Calculated properties

PBEsol predicts that Hf3Zr3GaSb2 (P-62m) has a cell volume per atom of 21 Å³ per atom.